With DFT (r2SCAN), we obtain for Cu5Si [Cm] a single-crystal elastic constant C11 of 239 GPa, a single-crystal elastic constant C12 of 124 GPa, a single-crystal elastic constant C13 of 131 GPa, a single-crystal elastic constant C22 of 213 GPa, a single-crystal elastic constant C23 of 142 GPa and a single-crystal elastic constant C33 of 216 GPa.
With DFT (r2SCAN), we obtain for BaGa2GeS6 [P1] a single-crystal elastic constant C11 of 72.5 GPa, a single-crystal elastic constant C12 of 20.4 GPa, a single-crystal elastic constant C13 of 12.3 GPa, a single-crystal elastic constant C22 of 69.2 GPa, a single-crystal elastic constant C23 of 21.3 GPa and a single-crystal elastic constant C33 of 72.4 GPa.
Calculations on Ti3MoZn2 [Cmmm] with DFT (r2SCAN) yield a single-crystal elastic constant C44 of 64.8 GPa, a single-crystal elastic constant C55 of 61.8 GPa and a single-crystal elastic constant C66 of 33.7 GPa.
With DFT (r2SCAN), we obtain for Ag2GeS3 [Imm2] a single-crystal elastic constant C11 of 74.7 GPa, a single-crystal elastic constant C12 of 36.5 GPa, a single-crystal elastic constant C13 of 49.5 GPa, a single-crystal elastic constant C22 of 78.4 GPa, a single-crystal elastic constant C23 of 60.2 GPa and a single-crystal elastic constant C33 of 82.0 GPa.
With DFT (r2SCAN), we obtain for Sr6Ta2O11 [P1] a single-crystal elastic constant C45 of 1.9 GPa, a single-crystal elastic constant C46 of 0.2 GPa and a single-crystal elastic constant C56 of -0.7 GPa.
Calculations on Cs4FeO3 [P-1] with r²SCAN+U+rVV10 yield a single-crystal elastic constant C45 of 0.2 GPa, a single-crystal elastic constant C46 of 2.0 GPa and a single-crystal elastic constant C56 of -4.6 GPa.
With DFT (r2SCAN), we obtain for Mg3Rh2Ga4 [C2/m] a single-crystal elastic constant C46 of 22.2 GPa.
With DFT (r2SCAN), we obtain for YAgAu2 [Pmmn] a single-crystal elastic constant C44 of 39.5 GPa, a single-crystal elastic constant C55 of 4.3 GPa and a single-crystal elastic constant C66 of 31.7 GPa.
Calculations on Ca3GaAs3 [Pnma] with DFT (r2SCAN) yield a single-crystal elastic constant C44 of 35.1 GPa, a single-crystal elastic constant C55 of 33.6 GPa and a single-crystal elastic constant C66 of 33.1 GPa.
Calculations on La3ScS6 [R-3] with r²SCAN+rVV10 yield a single-crystal elastic constant C11 of 103 GPa, a single-crystal elastic constant C12 of 49.1 GPa, a single-crystal elastic constant C13 of 55.9 GPa, a single-crystal elastic constant C33 of 62.8 GPa, a single-crystal elastic constant C44 of 19.3 GPa and a single-crystal elastic constant C14 of -2.3 GPa.
With r²SCAN+U, we obtain for Ca2V3O8 [C2/m] a single-crystal elastic constant C44 of 79.1 GPa, a single-crystal elastic constant C55 of 68.9 GPa, a single-crystal elastic constant C66 of 35.5 GPa, a single-crystal elastic constant C15 of 5.0 GPa, a single-crystal elastic constant C25 of 0.8 GPa and a single-crystal elastic constant C35 of -16.8 GPa.
Calculations on C20H14O10Zn [P-1] with r²SCAN+rVV10 yield a single-crystal elastic constant C11 of 40.3 GPa, a single-crystal elastic constant C12 of 15.2 GPa, a single-crystal elastic constant C13 of 18.2 GPa, a single-crystal elastic constant C22 of 34.5 GPa, a single-crystal elastic constant C23 of 6.5 GPa and a single-crystal elastic constant C33 of 76.7 GPa.
Calculations on P2O3 [P2_1] with r²SCAN+rVV10 yield a single-crystal elastic constant C11 of 78.3 GPa, a single-crystal elastic constant C12 of 17.5 GPa, a single-crystal elastic constant C13 of 19.5 GPa, a single-crystal elastic constant C22 of 94.1 GPa, a single-crystal elastic constant C23 of 7.2 GPa and a single-crystal elastic constant C33 of 20.4 GPa.
With DFT (r2SCAN), we obtain for HoPdAs [Pnma] a single-crystal elastic constant C44 of 58.8 GPa, a single-crystal elastic constant C55 of 51.2 GPa and a single-crystal elastic constant C66 of 69.3 GPa.
Calculations on Sc6FeAg2 [Amm2] with DFT (r2SCAN) (remark: elastically unstable) yield a single-crystal elastic constant C11 of 78.6 GPa, a single-crystal elastic constant C12 of 61.5 GPa, a single-crystal elastic constant C13 of 61.8 GPa, a single-crystal elastic constant C22 of 95.3 GPa, a single-crystal elastic constant C23 of 55.1 GPa and a single-crystal elastic constant C33 of 97.0 GPa.
Calculations on InTi3S6 [R-3] with DFT (r2SCAN) yield a single-crystal elastic constant C15 of 1.6 GPa.
With r²SCAN+rVV10, we obtain for TlDyTe2 [R-3m] a single-crystal elastic constant C11 of 65.9 GPa, a single-crystal elastic constant C12 of 17.5 GPa, a single-crystal elastic constant C13 of 25.7 GPa, a single-crystal elastic constant C33 of 59.5 GPa, a single-crystal elastic constant C44 of 30.2 GPa and a single-crystal elastic constant C14 of 13.1 GPa.
Calculations on TaO2 [Pbca] with DFT (r2SCAN) yield a single-crystal elastic constant C44 of 193 GPa, a single-crystal elastic constant C55 of 73.8 GPa and a single-crystal elastic constant C66 of 152 GPa.
Calculations on BaSrAuN [Cmcm] with r²SCAN+rVV10 yield a single-crystal elastic constant C11 of 78.3 GPa, a single-crystal elastic constant C12 of 29.5 GPa, a single-crystal elastic constant C13 of 31.2 GPa, a single-crystal elastic constant C22 of 81.9 GPa, a single-crystal elastic constant C23 of 34.2 GPa and a single-crystal elastic constant C33 of 93.6 GPa.
With DFT (r2SCAN), we obtain for DyAuIn [P-62m] a single-crystal elastic constant C11 of 158 GPa, a single-crystal elastic constant C12 of 56.2 GPa, a single-crystal elastic constant C13 of 84.3 GPa, a single-crystal elastic constant C33 of 101 GPa and a single-crystal elastic constant C44 of 63.8 GPa.
With DFT (r2SCAN), we obtain for MgIn4 [P4/mmm] a single-crystal elastic constant C11 of 59.0 GPa, a single-crystal elastic constant C12 of 35.9 GPa, a single-crystal elastic constant C13 of 39.5 GPa, a single-crystal elastic constant C33 of 51.6 GPa, a single-crystal elastic constant C44 of 7.3 GPa and a single-crystal elastic constant C66 of 12.0 GPa.
Calculations on AlPO4 [P2_1] with DFT (r2SCAN) yield a single-crystal elastic constant C46 of 2.2 GPa.
Calculations on Cm6TeO12 [R-3] with DFT (r2SCAN) yield a single-crystal elastic constant C15 of -1.2 GPa.
With DFT (r2SCAN), we obtain for Er3NiGaS7 [P6_3] a single-crystal elastic constant C11 of 120 GPa, a single-crystal elastic constant C12 of 37.8 GPa, a single-crystal elastic constant C13 of 47.6 GPa, a single-crystal elastic constant C33 of 123 GPa and a single-crystal elastic constant C44 of 42.0 GPa.
With DFT (r2SCAN), we obtain for ordered SrHf0.5Zr0.5O3 [Fm-3m] a single-crystal elastic constant C11 of 354 GPa, a single-crystal elastic constant C12 of 78.6 GPa and a single-crystal elastic constant C44 of 83.2 GPa.
With DFT (r2SCAN), we obtain for Ba3Ge2B6O16 [P-1] a single-crystal elastic constant C11 of 180 GPa, a single-crystal elastic constant C12 of 48.7 GPa, a single-crystal elastic constant C13 of 43.7 GPa, a single-crystal elastic constant C22 of 115 GPa, a single-crystal elastic constant C23 of 43.5 GPa and a single-crystal elastic constant C33 of 168 GPa.
Calculations on ordered LaAg2Ga0.5Al1.5 [P-4m2] with DFT (r2SCAN) yield a single-crystal elastic constant C11 of 127 GPa, a single-crystal elastic constant C12 of 45.3 GPa, a single-crystal elastic constant C13 of 71.4 GPa, a single-crystal elastic constant C33 of 107 GPa, a single-crystal elastic constant C44 of 41.4 GPa and a single-crystal elastic constant C66 of 26.8 GPa.
Calculations on ordered NiGe0.75Si0.25 [Pm] with DFT (r2SCAN) yield a single-crystal elastic constant C46 of 1.7 GPa.
With r²SCAN+rVV10, we obtain for Ca2SnSe4 [Cmmm] a single-crystal elastic constant C11 of 62.9 GPa, a single-crystal elastic constant C12 of 18.3 GPa, a single-crystal elastic constant C13 of 25.9 GPa, a single-crystal elastic constant C22 of 79.5 GPa, a single-crystal elastic constant C23 of 19.1 GPa and a single-crystal elastic constant C33 of 93.2 GPa.
With r²SCAN+U, we obtain for MnSiO3 [C2/c] a single-crystal elastic constant C11 of 140 GPa, a single-crystal elastic constant C12 of 70.5 GPa, a single-crystal elastic constant C13 of 58.7 GPa, a single-crystal elastic constant C22 of 117 GPa, a single-crystal elastic constant C23 of 79.4 GPa and a single-crystal elastic constant C33 of 274 GPa.
With r²SCAN+U, we obtain for CuCrV4O12 [C2] a single-crystal elastic constant C44 of 29.0 GPa, a single-crystal elastic constant C55 of 34.7 GPa, a single-crystal elastic constant C66 of 46.0 GPa, a single-crystal elastic constant C15 of -1.1 GPa, a single-crystal elastic constant C25 of -5.4 GPa and a single-crystal elastic constant C35 of -2.5 GPa.
With DFT (r2SCAN), we obtain for Al2O3 [R-3] a single-crystal elastic constant C11 of 491 GPa, a single-crystal elastic constant C12 of 135 GPa, a single-crystal elastic constant C13 of 76.5 GPa, a single-crystal elastic constant C33 of 367 GPa, a single-crystal elastic constant C44 of 101 GPa and a single-crystal elastic constant C14 of 7.6 GPa.